gaseous Ir(CO)(PH3), name: carbonyl(phosphine)iridium | binary-encounter-Bethe (BEB) theory on G0W0 levels//ωB97X-D3(BJ) (remark: not checked against measurements) | total electron-impact ionization cross section at 8 eV: 0.0899 Å² | total electron-impact ionization cross section at 10 eV: 1.21 Å² | total electron-impact ionization cross section at 12 eV: 2.58 Å² | total electron-impact ionization cross section at 15 eV: 4.59 Å² | total electron-impact ionization cross section at 20 eV: 8.13 Å² | total electron-impact ionization cross section at 30 eV: 12.7 Å²
gaseous Co(CO)2, name: dicarbonylcobalt | binary-encounter-Bethe (BEB) theory on G0W0 levels//ωB97X-D3(BJ) (remark: not checked against measurements) | total electron-impact ionization cross section at 8 eV: 0.107 Å² | total electron-impact ionization cross section at 10 eV: 0.618 Å² | total electron-impact ionization cross section at 12 eV: 1.17 Å² | total electron-impact ionization cross section at 15 eV: 1.89 Å² | total electron-impact ionization cross section at 20 eV: 3.59 Å² | total electron-impact ionization cross section at 30 eV: 6.55 Å²
gaseous In(NHMe), name: (methylamido)indium | binary-encounter-Bethe (BEB) theory on Hartree-Fock orbitals with an ωB97M-V threshold (remark: not checked against measurements) | total electron-impact ionization cross section at 8 eV: 0.0216 Å² | total electron-impact ionization cross section at 10 eV: 0.904 Å² | total electron-impact ionization cross section at 12 eV: 1.79 Å²
gaseous GaMe(NMe3), name: methyl(trimethylamine)gallium | binary-encounter-Bethe (BEB) theory on G0W0 levels//ωB97X-D3(BJ) (remark: not checked against measurements) | total electron-impact ionization cross section at 8 eV: 0.408 Å² | total electron-impact ionization cross section at 10 eV: 1.18 Å² | total electron-impact ionization cross section at 12 eV: 2.02 Å² | total electron-impact ionization cross section at 15 eV: 3.92 Å² | total electron-impact ionization cross section at 20 eV: 7.97 Å² | total electron-impact ionization cross section at 30 eV: 13.7 Å²
gaseous Fe(CO)4, name: tetracarbonyliron | binary-encounter-Bethe (BEB) theory on G0W0 levels//ωB97X-D3(BJ) (remark: not checked against measurements; a ground state's spin is unsure) | total electron-impact ionization cross section at 8 eV: 0.000542 Å² | total electron-impact ionization cross section at 10 eV: 0.425 Å² | total electron-impact ionization cross section at 12 eV: 0.957 Å² | total electron-impact ionization cross section at 15 eV: 1.68 Å² | total electron-impact ionization cross section at 20 eV: 4.20 Å² | total electron-impact ionization cross section at 30 eV: 9.02 Å²
gaseous Mo(iPrCp)H2, name: dihydrido(isopropylcyclopentadienyl)molybdenum | binary-encounter-Bethe (BEB) theory on G0W0 levels//ωB97X-D3(BJ) (remark: not checked against measurements) | total electron-impact ionization cross section at 8 eV: 0.0356 Å² | total electron-impact ionization cross section at 10 eV: 0.795 Å² | total electron-impact ionization cross section at 12 eV: 2.43 Å² | total electron-impact ionization cross section at 15 eV: 5.69 Å² | total electron-impact ionization cross section at 20 eV: 11.8 Å² | total electron-impact ionization cross section at 30 eV: 20.1 Å²
gaseous Rh(dmae)2, name: bis(2-dimethylaminoethoxo)rhodium | binary-encounter-Bethe (BEB) theory on G0W0 levels//ωB97X-D3(BJ) (remark: not checked against measurements) | total electron-impact ionization cross section at 8 eV: 0.394 Å² | total electron-impact ionization cross section at 10 eV: 1.84 Å² | total electron-impact ionization cross section at 12 eV: 3.90 Å² | total electron-impact ionization cross section at 15 eV: 8.01 Å² | total electron-impact ionization cross section at 20 eV: 16.5 Å² | total electron-impact ionization cross section at 30 eV: 28.7 Å²
gaseous Ge(NMe2)4, name: tetrakis(dimethylamino)germane | binary-encounter-Bethe (BEB) theory on G0W0 levels//ωB97X-D3(BJ) (remark: not checked against measurements) | total electron-impact ionization cross section at 8 eV: 0.0243 Å² | total electron-impact ionization cross section at 10 eV: 1.06 Å² | total electron-impact ionization cross section at 12 eV: 2.44 Å² | total electron-impact ionization cross section at 15 eV: 5.94 Å² | total electron-impact ionization cross section at 20 eV: 14.4 Å² | total electron-impact ionization cross section at 30 eV: 26.7 Å²
gaseous Nb(O)Me, name: methyloxoniobium | binary-encounter-Bethe (BEB) theory on G0W0 levels//ωB97X-D3(BJ) (remark: not checked against measurements) | total electron-impact ionization cross section at 8 eV: 0.124 Å² | total electron-impact ionization cross section at 10 eV: 0.662 Å² | total electron-impact ionization cross section at 12 eV: 1.39 Å² | total electron-impact ionization cross section at 15 eV: 2.98 Å² | total electron-impact ionization cross section at 20 eV: 5.45 Å² | total electron-impact ionization cross section at 30 eV: 8.45 Å²